Simulation summary

r2SCAN+rVV10 run on metal-ferroelectric-metal stack of (001)-oriented P4mm PbTiO3 and Ag(001) electrodes at zero bias, 16 cation planes thick, ending in TiO2 below and PbO above, fcc Ag strained to fit the film, abrupt single-domain model, polarized toward the top interface, reached by spontaneous reversal from the opposite polarity, planes counted from the interface that the polarization points away from (remark: not checked against measurements; the electrode is strained by up to 5.0%) finished: electronic density of states D(E_F) in cation layer 7 = 9e-06 per eV per cation, electronic density of states D(E_F) in cation layer 8 = 1.3e-05 per eV per cation, electronic density of states D(E_F) in cation layer 9 = 8e-06 per eV per cation, electronic density of states D(E_F) in cation layer 10 = 0.00011 per eV per cation, electronic density of states D(E_F) in cation layer 11 = 0.00018 per eV per cation, electronic density of states D(E_F) in cation layer 12 = 0.0012 per eV per cation
r2SCAN+rVV10 run on capacitor at V = 0 (film: wurtzite Al0.67Sc0.33N (0001), both electrodes: TiN (111) with Ti termination), 8 cation planes thick, ordered alloy with zigzag chains of the rarer cation, rock-salt TiN strained to fit the film, abrupt single-domain model, with W in place of the metal of the electrode's first plane at its top interface, polarized toward the top interface, planes counted from the interface that the polarization points away from (remark: not checked against measurements; the electrode is strained by up to 5.6%; an electrode reconstructed) finished: electronic density of states D(E_F) in cation layer 7 = 0.0097 per eV per cation, electronic density of states D(E_F) in cation layer 8 = 0.057 per eV per cation
r2SCAN+rVV10 run on metal-ferroelectric-metal stack of (001)-oriented P4mm KNbO3 and Rh(001) electrodes at zero bias, 16 cation planes thick, ending in NbO2 below and KO above, fcc Rh strained to fit the film, abrupt single-domain model, polarized toward the top interface, planes counted from the interface that the polarization points away from (remark: not checked against measurements) finished: electronic density of states D(E_F) in cation layer 7 = 5.4e-05 per eV per cation, electronic density of states D(E_F) in cation layer 8 = 6.9e-07 per eV per cation, electronic density of states D(E_F) in cation layer 9 = 4.6e-05 per eV per cation, electronic density of states D(E_F) in cation layer 10 = 1.3e-06 per eV per cation, electronic density of states D(E_F) in cation layer 11 = 0.00039 per eV per cation, electronic density of states D(E_F) in cation layer 12 = 1.3e-05 per eV per cation
r2SCAN+rVV10 run on shorted capacitor of polar (Pca21) ZrO2 (001) on Ti-ended TiN(111) and under Mo(110), 8 cation planes thick, rock-salt TiN and bcc Mo strained to fit the film, abrupt single-domain model, polarization counted from cubic fluorite, polarized toward the top interface, planes counted from the interface that the polarization points away from (remark: not checked against measurements) finished: electronic density of states D(E_F) in cation layer 7 = 0.0077 per eV per cation, electronic density of states D(E_F) in cation layer 8 = 0.13 per eV per cation
r2SCAN+rVV10 run on metal-ferroelectric-metal stack of (001)-oriented P4mm BaTiO3 and Fe(001) electrodes at zero bias, 16 cation planes thick, ending in TiO2 below and BaO above, bcc Fe strained to fit the film, abrupt single-domain model, polarized away from the top interface, reached by spontaneous reversal from the opposite polarity, planes counted from the interface that the polarization points away from (remark: not checked against measurements) finished: electronic density of states D(E_F) in cation layer 7 = 0.0010 per eV per cation, electronic density of states D(E_F) in cation layer 8 = 0.088 per eV per cation, electronic density of states D(E_F) in cation layer 9 = 0.0013 per eV per cation, electronic density of states D(E_F) in cation layer 10 = 0.11 per eV per cation, electronic density of states D(E_F) in cation layer 11 = 0.0014 per eV per cation, electronic density of states D(E_F) in cation layer 12 = 0.12 per eV per cation
r2SCAN+rVV10 run on wurtzite-phase Al0.67Sc0.33N(0001) layer between two molybdenum (110) contacts held at the same potential, 8 cation planes thick, ordered alloy with zigzag chains of the rarer cation, bcc Mo strained to fit the film, single domain, with 1/3 O added for each outermost cation at its top interface, polarized toward the top interface, planes counted from the interface that the polarization points away from (remark: not checked against measurements; an interface reacted) finished: electronic density of states D(E_F) in cation layer 7 = 0.0035 per eV per cation, electronic density of states D(E_F) in cation layer 8 = 0.053 per eV per cation
r2SCAN+rVV10 run on a shorted capacitor of polar (Pca21) Hf0.5Zr0.5O2 (001) between Ag(111) electrodes, 8 cation planes thick, ordered alloy, fcc Ag strained to fit the film, abrupt single-domain model, polarization counted from cubic fluorite, polarized from bottom to top, with one O moved from the film's outermost layer into the electrode at the top interface, one per 79 Å², neutral cell, planes counted from the interface that the polarization points away from (remark: not checked against measurements) finished: electronic density of states D(E_F) in cation layer 7 = 0.0072 per eV per cation, electronic density of states D(E_F) in cation layer 8 = 0.16 per eV per cation
r2SCAN+rVV10 run on RuAl(110)/FE-HfO2(001) (Pca2_1)/RuAl(110) junction at zero bias (short circuit), 8 cation planes thick, CsCl-type RuAl strained to fit the film, abrupt single-domain model, polarization counted from cubic fluorite, polarized from bottom to top, with one O moved from the film's outermost layer into the electrode at the top interface, one per 79 Å², neutral cell, planes counted from the interface that the polarization points away from (remark: not checked against measurements) finished: electronic density of states D(E_F) in cation layer 7 = 0.0049 per eV per cation, electronic density of states D(E_F) in cation layer 8 = 0.11 per eV per cation
r2SCAN+rVV10 run on shorted MIM structure with ruthenium-terminated RuAl(001) plates and a (001)-oriented P4mm KNbO3 insulator, 16 cation planes thick, ending in NbO2 below and KO above, CsCl-type RuAl strained to fit the film, abrupt single-domain model, polarized toward the top interface, planes counted from the interface that the polarization points away from (remark: not checked against measurements; the electrode is strained by up to 5.8%) finished: electronic density of states D(E_F) in cation layer 7 = 0.00021 per eV per cation, electronic density of states D(E_F) in cation layer 8 = 5e-06 per eV per cation, electronic density of states D(E_F) in cation layer 9 = 0.00037 per eV per cation, electronic density of states D(E_F) in cation layer 10 = 1.7e-05 per eV per cation, electronic density of states D(E_F) in cation layer 11 = 0.0021 per eV per cation, electronic density of states D(E_F) in cation layer 12 = 0.00014 per eV per cation
r2SCAN+rVV10 run on a shorted capacitor of polar (Pca21) Hf0.5Zr0.5O2 (111) between Pt(111) electrodes, 8 cation planes thick, ordered alloy, fcc Pt strained to fit the film, abrupt single-domain model, polarization counted from cubic fluorite, planes counted from the interface that the polarization points away from (remark: not checked against measurements; an electrode reconstructed) finished: electronic density of states D(E_F) in cation layer 7 = 0.0023 per eV per cation, electronic density of states D(E_F) in cation layer 8 = 0.038 per eV per cation
r2SCAN+rVV10 run on wurtzite-phase AlN(0001) layer between two platinum (111) contacts held at the same potential, 8 cation planes thick, fcc Pt strained to fit the film, abrupt single-domain model, with 1 N removed and 1 O added for each outermost cation at its top interface, polarized away from the top interface, planes counted from the interface that the polarization points away from (remark: not checked against measurements; an electrode reconstructed) finished: electronic density of states D(E_F) in cation layer 7 = 0.0042 per eV per cation, electronic density of states D(E_F) in cation layer 8 = 0.0089 per eV per cation
r2SCAN+rVV10 run on a shorted capacitor of polar (Pca21) ZrO2 (001) between IrAl(110) electrodes, 8 cation planes thick, CsCl-type IrAl strained to fit the film, abrupt single-domain model, polarization counted from cubic fluorite, polarized from bottom to top, with one O moved from the film's outermost layer into the electrode at the bottom interface, one per 80 Å², neutral cell, planes counted from the interface that the polarization points away from (remark: not checked against measurements; an electrode reconstructed) finished: electronic density of states D(E_F) in cation layer 7 = 0.0027 per eV per cation, electronic density of states D(E_F) in cation layer 8 = 0.051 per eV per cation
r2SCAN+rVV10 run on RuAl(110)/FE-Hf0.5Zr0.5O2(001) (Pca2_1)/RuAl(110) junction at zero bias (short circuit), 8 cation planes thick, ordered alloy, CsCl-type RuAl strained to fit the film, abrupt single-domain model, polarization counted from cubic fluorite, with 1/2 O added and 1/2 H added for each outermost cation at its top interface, polarized toward the top interface, planes counted from the interface that the polarization points away from (remark: not checked against measurements) finished: electronic density of states D(E_F) in cation layer 7 = 0.0039 per eV per cation, electronic density of states D(E_F) in cation layer 8 = 0.052 per eV per cation
r2SCAN+rVV10 run on a shorted capacitor of polar (Pca21) ZrO2 (001) between W(110) electrodes, 8 cation planes thick, bcc W strained to fit the film, abrupt single-domain model, polarization counted from cubic fluorite, with 1/2 O removed for each outermost cation at its top interface, polarized toward the top interface, planes counted from the interface that the polarization points away from (remark: not checked against measurements) finished: electronic density of states D(E_F) in cation layer 7 = 0.017 per eV per cation, electronic density of states D(E_F) in cation layer 8 = 0.25 per eV per cation
r2SCAN+rVV10 run on capacitor at V = 0 (film: wurtzite Al0.86B0.14N (0001), both electrodes: CoSi2 (111) with Si termination), 8 cation planes thick, ordered alloy with zigzag chains of the rarer cation, fluorite-type CoSi2 strained to fit the film, abrupt single-domain model, planes counted from the interface that the polarization points away from (remark: not checked against measurements; the electrode is strained by up to 7.1%; an electrode reconstructed) finished: electronic density of states D(E_F) in cation layer 7 = 0.0018 per eV per cation, electronic density of states D(E_F) in cation layer 8 = 0.024 per eV per cation
r2SCAN+rVV10 run on short-circuited W(110)/Pca2_1-Hf0.5Zr0.5O2(001)/W(110) heterostructure, 8 cation planes thick, ordered alloy, bcc W strained to fit the film, single domain, polarization counted from cubic fluorite, with Sn in place of all the outermost cations at its top interface, polarized away from the top interface, planes counted from the interface that the polarization points away from (remark: not checked against measurements; an interface reacted) finished: electronic density of states D(E_F) in cation layer 7 = 0.0087 per eV per cation, electronic density of states D(E_F) in cation layer 8 = 0.21 per eV per cation
r2SCAN+rVV10 run on capacitor at V = 0 (film: wurtzite ZnO (0001), both electrodes: TiN (111) with Ti termination), 8 cation planes thick, rock-salt TiN strained to fit the film, single domain, planes counted from the interface that the polarization points away from (remark: not checked against measurements; an interface reacted) finished: electronic density of states D(E_F) in cation layer 7 = 0.026 per eV per cation, electronic density of states D(E_F) in cation layer 8 = 0.11 per eV per cation
r2SCAN+rVV10 run on a shorted capacitor of wurtzite Al0.67Sc0.33N (0001) between Pd(110) electrodes, 8 cation planes thick, ordered alloy with zigzag chains of the rarer cation, fcc Pd strained to fit the film, abrupt single-domain model, planes counted from the interface that the polarization points away from (remark: not checked against measurements; the electrode is strained by up to 5.6%; an electrode reconstructed) finished: electronic density of states D(E_F) in cation layer 7 = 0.011 per eV per cation, electronic density of states D(E_F) in cation layer 8 = 0.023 per eV per cation
r2SCAN+rVV10 run on a shorted capacitor of wurtzite Ga0.67Sc0.33N (0001) between B-ended ZrB2(0001) electrodes, 8 cation planes thick, ordered alloy with zigzag chains of the rarer cation, AlB2-type ZrB2 strained to fit the film, abrupt single-domain model, planes counted from the interface that the polarization points away from (remark: not checked against measurements) finished: electronic density of states D(E_F) in cation layer 7 = 0.0060 per eV per cation, electronic density of states D(E_F) in cation layer 8 = 0.046 per eV per cation